Computed values

## gaseous W(NtBu)2F2
PBE0-D3(BJ) results
d_W-N (central atom-ligand bond): 1.735 Å
d_W-F (central atom-ligand bond): 1.872 Å
q_IAO of the central W: 1.76 e
net atomic charge of the central tungsten atom by Bader partitioning: 2.74 e

## gas-phase reaction Ta(NEtMe)5 + NH3 → Ta(NH2)(NEtMe)4 + HNEtMe
ωB97M-V//PBE0-D3(BJ) results
remark: not checked against measurements
reaction enthalpy at 298 K: -5.2 kJ/mol
ΔGr at 298 K and 1 bar: -22 kJ/mol
ΔGr at 500 K and 1 bar: -32 kJ/mol
ΔGr at 700 K and 1 bar: -43 kJ/mol

## low-density a-InGaZnO4 model with ρ = 4.75 g·cm⁻³, O atom (bonded to 2 In and 2 Zn; 2.86 Å from the defect) at an O vacancy holding two H (charge +2; as one H on metal and a hydroxyl; the missing O was bonded to 1 In and 3 Zn; nearest metals Zn at 1.9 Å, In at 1.9 Å, Zn at 2.0 Å, Zn at 3.1 Å and Zn at 3.2 Å)
r²SCAN results
remark: not checked against measurements; a learned potential made the glass; without the cell's charged background, about 0.2 eV higher per unit of positive charge; with the core hole its sign may differ
O 1s binding energy shift in the initial-state approximation, relative to the O mean in the pristine film: -0.01 eV
initial-state ΔBE(O 1s) vs. the same atom without the defect: 0.14 eV

## gaseous CCl2Br⁻, singlet, anion of: bromodichloromethyl radical
ωB97X-D3(BJ) results
C–Cl interatomic distance (central atom to ligand): 1.850 Å
C–Br distance: 2.052 Å
Br–C–Cl angle: 103 °
bond angle ∠(Cl–C–Cl): 103 °

## gas-phase reaction Co(EtCp)2 → Co(EtCp)(CH3) + cyclo[C(CH2)CHCHCHCH]
r2SCAN+rVV10//PBE0-D3(BJ) results
remark: the same calculation in ωB97M-V missed its lab check on main-group barriers; the saddle lies below the separated products; a ground state's spin is unsure; a bond opens before this saddle, over an unknown barrier; the products need a change of spin
enthalpy of activation at 298 K for a single step: 243.7 kJ/mol

## the gas-phase dissociation GeO(OH)2⁻ → GeO(OH)⁻ + OH
ωB97M-V//ωB97X-D3(BJ) results
remark: not checked against measurements
reaction energy for dissociation at 0 K: 2.32 eV

## gas-phase silylation reaction SiH2I2 + SiH4 → SiH3SiH2I + HI
ωB97X-D3(BJ) results
entropy of reaction at 298 K and 1 bar: 15.9 J/(mol K)
ZPE correction to ΔH_rxn: -5.3 kJ/mol

## La-doped layered hexagonal GaN (33.3% of cation sites, layers held flat), clamped to the wurtzite phase's (0001) plane at +2% biaxial strain, one quasi-random Ga32La16N48 cell
HSE06 on r2SCAN+rVV10 geometries results
remark: not checked against measurements
energy of the highest occupied state measured from the wurtzite film's, with the anions as the common reference: 0.21 eV
energy of the lowest unoccupied state measured from the wurtzite film's, with the anions as the common reference: 0.04 eV

## pristine C54 TiSi2(001), surface Si atom (bonded to 2 Si and 4 Ti, and to C of the adsorbate; 0.1 Å above the adsorbate-free surface's top heavy atom; one of 2 alike) beside intact adsorbed hexafluorobutadiene, coverage 0.64 per nm²
r2SCAN on r2SCAN+rVV10 geometries results
remark: the thin slab distorts; the surface is metastable, as it has a lower form; at best metastable, as a reacted form is lower
Q_Bader of Si (ground state): 0.07 e
atoms-in-molecules (AIM) charge on Si with the core vacancy present and its charge counted: -0.55 e
initial-state Si 2p3/2 CLS range over like atoms (max − min): 0.06 eV

## B-substituted wurtzite GaN (20.8% cation-site substitution), stress-free, one quasi-random Ga38B10N48 cell
GGA-PBEsol results
remark: not checked against measurements; functionals disagree widely
electromechanical coupling coefficient k_t²: 0.1 %

## one scandium atom on an unsupported 1H-WSe2 monolayer with a pair of selenium vacancies stacked directly above one another in the two faces, at the transition state for passing through
r2SCAN+rVV10 results
out-of-plane distance from the centre plane of the sheet: 0.79 Å
Sc Bader charge: 1.43 e
atomic moment of scandium by Hirshfeld analysis: 0.00 μB
total spin magnetic moment: 1 μB
nearest-neighbour Sc–W distance: 2.63 Å
nearest-neighbour Sc–Se distance: 2.70 Å

## F solute at the Σ11 (113)/[1-10] symmetrical tilt grain boundary of bcc Mo, one solute atom per 0.99 nm²
GGA-PBEsol results
remark: the same calculation in r2SCAN missed its lab check
ΔE_seg for the most stable segregation site, bulk Mo substitutional reference (negative = attractive): -2.60 eV

## InP (space group F-43m, no. 216), (111) intrinsic stacking fault, under 2% compressive biaxial strain in the plane
HSE06 on r2SCAN geometries results
remark: not checked against measurements
planar fault energy: 11.4 mJ/m²

## epsilon-Cu3Sn (space group Pmmn), r2SCAN structure, axes a < c < b
LAK results
ballistic conductance per unit area across the (111) plane: 0.778 ×10¹⁵ S/m²

## W (space group Im-3m), C trapped at a vacancy, C next to 5 W, including the vacancy's formation, C taken from CH4 with release of H2
RPBE on rescaled r2SCAN geometries results
remark: not checked against measurements
solution energy without ZPE correction: 4.55 eV
solution energy including r2SCAN zero-point energy: 4.02 eV

## crystalline SiI4, molecular crystal, space group Pa-3, 8 formula units per primitive cell
r2SCAN+rVV10//rev-vdW-DF2 results
remark: the same calculation in rev-vdW-DF2 missed its lab check on differences between like compounds
static sublimation energy without vibrational contributions: 76.7 kJ/mol
ΔH_subl at T = 298 K: 71.8 kJ/mol

## Al2O3 (amorphous, 7.2 surface OH per nm²), C atom (bonded to 3 H and N) of intact adsorbed HNEtMe, coverage 0.90 per nm²
HSE06 ΔSCF on r2SCAN+rVV10 geometries results
remark: not checked against measurements; one small patch, and a learned potential made the glass; the surface is metastable, as it has a lower form
core-level C 1s binding-energy shift (relative to C bonded to 3 H and N in gaseous HNEtMe): 0.08 eV

## LaCoAl4 (space group Pmma), r2SCAN structure, axes b < c < a
r2SCAN+SOC results
ballistic conductance per unit area across the (111) plane: 0.116 ×10¹⁵ S/m²

## V_O+NH near the interface of amorphous HfO2 on amorphous In2O3, 1.0 Å into the amorphous HfO2 from interface 1
r²SCAN results
remark: one site in one model; a lower structure may be missing; the passivant doesn't stay bonded at the defect; its depth differs with its charge; not checked against measurements
defect passivation energy versus isolated N2 and H2 molecules, negative if exothermic, EF at mid-gap of amorphous In2O3: 0.77 eV
passivation energy by reaction with NH3 and release of H2, negative if exothermic, Fermi level at midgap of amorphous In2O3: 1.76 eV

## unsupported 8-cation-layer (011) slab cleaved from ferroelectric o-ZrO2 (Pca21), polar axis c, at -1.5% biaxial strain, with 1 × (OH⁻ added on the positive face and H⁺ added on the negative face) per 37 Å² cell
r2SCAN+rVV10 results
remark: not checked against measurements
γ_surf (mean of both faces, relative to the equally strained crystal and free H2O at 0 K): 1.32 J/m²
energy relative to the bulk monoclinic (P21/c) phase without strain and free H2O at 0 K: 432.0 meV per cation
parent-crystal energy at the film's strain, referenced to the bulk monoclinic P21/c phase at zero strain: 52.6 meV per cation

## NH2NH adsorbed on Ru(0001) precovered with 9.8 NH per nm², 1.02 nm² cell
rev-vdW-DF2 results
remark: the layer rearranges into a higher form than its reference, and a lower one may exist
shortest N-Ru distance (adsorbate N, surface Ru): 2.09 Å
adsorbate N–H bond length: 1.03 Å
intramolecular N–N bond length of the adsorbed species: 1.45 Å

## tetragonal (P42/nmc) HfO2 with Ba on 3.12% of the cation sites and compensating vacancies on 1.56% of the O sites, clamped to the polar phase's (001) plane at -2% biaxial strain, in its own lowest orientation, one quasi-random Hf31BaO63 cell
r²SCAN results
remark: not checked against measurements; the tetragonal cell is distorted, and is tetragonal only on average
⟨ε∞⟩: 4.72

## a-SiO2 on a-InGaZnO4, Si atom (bonded to 4 O at 1.61 to 1.63 Å; 5.5 Å into the amorphous SiO2 from the interface) in a stack
PBEsol ΔSCF on HSE06 geometries results
remark: atoms' shifts narrowly missed their lab check; one small model of the interface; the frozen core made Si's shifts 12% too large in test molecules
Si 2p BE shift (reference: mean peak position inside the amorphous SiO2 film): 0.00 eV
initial-state Si 2p core-level shift with respect to the average line position inside the a-SiO2: 0.01 eV
final-state term of ΔEB(Si 2p) relative to the mean line inside the a-SiO2: -0.01 eV

## the gas-phase ligand exchange TaBr5 + AlH3 → TaHBr4 + AlH2Br
PW6B95-D3(BJ)//ωB97X-D3(BJ) results
remark: not checked against measurements
enthalpy of reaction at 298 K: -43.1 kJ/mol

## a-InGaZnO (In:Ga:Zn = 1:1:4), O atom (neighbours Ga at 1.87 Å (which has 4 O), Zn at 1.92 Å (4 O), Zn at 2.05 Å (4 O), In at 2.27 Å (6 O); 3.22 Å from the defect) at interstitial H (charge -1; as H on metal; nearest metals Ga at 1.5 Å, In at 2.3 Å, Zn at 2.5 Å, Zn at 2.5 Å and Zn at 3.1 Å)
r²SCAN results
remark: not checked against measurements; a learned potential made the glass; usually not the lowest form at this charge; includes a lasting rearrangement of the glass; without the cell's charged background, about 0.2 eV higher per unit of positive charge; with the core hole its sign may differ
O 1s binding energy shift in the initial-state approximation, relative to the O mean in the pristine film: 0.34 eV
initial-state ΔBE(O 1s) vs. the same atom without the defect: 0.36 eV

## C_Ni substitutional defect 0.7 Å beneath the Ni-terminated (100) surface of δ-Ni2Si, axes b < a < c, C relaxes off the site
BEEF-vdW on rescaled rev-vdW-DF2 geometries results
remark: the same calculation in rev-vdW-DF2 missed its lab check on pure metals
segregation energy ΔE_seg referenced to a like site 3.8 Å beneath the surface (negative values favour this site): -0.43 eV

## polar orthorhombic (Pca21) ZrO2 with Sn on 3.12% of the cation sites and uncompensated vacancies on 3.12% of the O sites, stress-free, one quasi-random Zr31SnO62 cell, single domain, axis 1 the long one and 3 along the polarization as counted from fluorite
LDA results
remark: not checked against measurements
C11: 371 GPa
C22: 356 GPa
C33: 339 GPa
C23: 119 GPa
C13: 117 GPa
C12: 151 GPa

## CH3CCH on Al-terminated Al3Ta(110)
rev-vdW-DF2 results
remark: this method missed its lab check on binding energies
adsorption Gibbs free energy ΔG_ads(T, p) at T = 200 °C and p = 10 Pa, harmonic approximation: -0.38 eV
adsorption Gibbs free energy ΔG_ads(T, p) at T = 300 °C and p = 10 Pa, harmonic approximation: -0.12 eV
adsorption Gibbs free energy ΔG_ads(T, p) at T = 400 °C and p = 10 Pa, harmonic approximation: 0.14 eV

## one N atom filling a single Rh vacancy 4.3 Å beneath the Al/Rh-terminated (110) facet of RhAl, N relaxes off the site
RPBE on rescaled rev-vdW-DF2 geometries results
remark: the same calculation in rev-vdW-DF2 missed its lab check on pure metals
E_form(N_Rh) with respect to NH3(g) − 3/2 H2(g) and solid Rh: 4.44 eV

## bare TiN(100), reaction [CHO2]* + Ru(tmm)(CO)3 → [CHO2]Ru(tmm)(CO)2* + CO (Ru(tmm)(CO)3 = tricarbonyl(trimethylenemethane)ruthenium) at a full inhibitor layer of HCOOH (bound by HCOOH → CHO2* + ½ H2; 5.6 per nm²), less one molecule per cell,, 1.78 nm² cell
r2SCAN+rVV10 results
reacting Ru–O bond distance at the saddle point: 3.70 Å
reacting Ru–C bond distance at the saddle point: 2.98 Å

## gas-phase reaction In(C5Me5) → In + C5Me5
PBE0-D3(BJ) results
remark: not checked against measurements; spin-orbit coupling is treated only roughly
reaction enthalpy for bond cleavage at 298 K: 264.9 kJ/mol
reaction entropy at 298 K and 1 bar: 159 J/(mol K)

## elementary step SiCl2N(C(CH3)(NCH3))(CH3)* → SiCl2* + Me-amd* on NiSi(111) with mixed Ni/Si termination, Me-amd: N,N'-dimethylacetamidinate
rev-vdW-DF2 results
breaking N-Si bond distance at the TS: 3.10 Å
imaginary frequency of the transition state (magnitude, rigid slab): 90 cm-1
Q_ads^TS (Bader, net): -1.72 e
zero-point energy contribution to the forward activation barrier: -0.06 eV